DFT results

Crystal, Symmetry, System, Method, Remark, Result
orthorhombic LaZr3N4, "Cmmm, orthorhombic", -, MACE-MPA-0 (machine-learned potential), without LO-TO splitting, highest optical phonon frequency at Γ 563 1/cm
Li2CdSnSe2Te2, C2, -, PBEsol+D3, -, V/N 27.8 A^3/atom
YCuMnGe2, I-4m2, -, GGA-PBEsol, -, a-axis lattice constant 3.992 Å; c-axis length 10.44 Å; mass per unit volume 7.042 g/cm3; nearest-neighbor distance averaged over all atoms 2.551 Å
tetragonal HfTiTa2Ge2, "P4mm, tetragonal", -, r²SCAN+SOC, -, "density of states within about 0.4 eV of the Fermi energy 0.471 states/eV per atom; energy of mixing ΔE_mix (reference states: HfTaGe and TiTaGe, both in space group P4/nmm) 9.747 meV atom⁻¹"
InGaSe2, R3m, -, r²SCAN, -, single-crystal elastic constant C33 22.95 GPa; single-crystal elastic constant C44 18.04 GPa; Voigt-Reuss-Hill Poisson ratio ν_VRH 0.271; longitudinal acoustic velocity (polycrystalline average) 2.871 km/s; aggregate shear-wave velocity VS 1.610 km/s; Debye characteristic temperature from elastic data 185.9 K
NbRuSi2, P4/nmm, -, PET-OMat-S (machine-learned potential), -, formation energy per atom -0.39 eV/atom
MgRuPb2O6, C2/m, -, MACE-MPA-0 (machine-learned potential), -, formation energy per atom -1.50 eV/atom
monoclinic Hg4SSe2Te, "C2/m, monoclinic", -, r²SCAN+SOC, -, formation energy per atom -0.11 eV/atom
tetragonal YAu5, "P4/mmm, tetragonal", -, r²SCAN, -, V/N 19.4 A^3/atom
rhombohedral Se4O9, "R-3, rhombohedral", -, r²SCAN+D3(BJ)-ATM, -, calculated Eg^dir 2.080 eV
tetragonal KAuS2, "P4/mbm, tetragonal", -, SevenNet-0 (machine-learned potential), -, K0 17 GPa
LiAlS2, P-3m1, -, GGA-PBEsol, -, "minimum optical phonon frequency ω_min at the Γ point (imaginary modes negative) 195.4 1/cm; direction-averaged optical dielectric constant 5.994; lattice thermal conductivity at 300 K, averaged over x, y and z 6.151 W/m·K; lattice thermal conductivity perpendicular to the c axis at 300 K 7.864 W/m·K; c-axis lattice thermal conductivity at 300 K 2.725 W/m·K; mean phonon thermal conductivity κph at 300 K, excluding phonon-isotope scattering 6.223 W/m·K"
rhombohedral Au3VS3Se, "R3m, rhombohedral", -, MACE-MPA-0 (machine-learned potential), -, formation energy per atom -0.24 eV/atom
hexagonal CuAuAl2O4, "P-6m2, hexagonal", "m/n superlattice, m = 1, n = 1", GGA-PBEsol, -, K0 188 GPa
hexagonal YAuP, "P-6m2, hexagonal", -, r²SCAN, -, density of states within about 0.2 eV of the Fermi energy 0.488 states/eV per atom; ⟨vF⟩ 4.795 10⁵ m/s; unscreened plasma energy averaged over polarisation directions 4.122 eV; in-plane Drude plasma frequency 3.992 eV; c-axis Drude plasma frequency 4.371 eV; orientationally averaged ρλ figure of merit 15.11 10⁻¹⁶ Ω m²
Ge2SeTe, I-42d, -, GGA-PBEsol, -, V/N 28.7 A^3/atom